crystal & space group & case & functional & result \\
\hline
ordered Cd0.25Zn0.75O & R3m & -1.6% (11-20) biaxial strain & DFT (r2SCAN) & strain energy E_s 3.823 meV atom⁻¹; average in-plane stress (tensile positive) -2.909 GPa \\
Rh-Cu-Zn compound Rh2CuZn3 & Cmmm & - & hybrid DFT (HSE06) & DOS within ~0.2 eV of E_F 0.125 states/eV per atom \\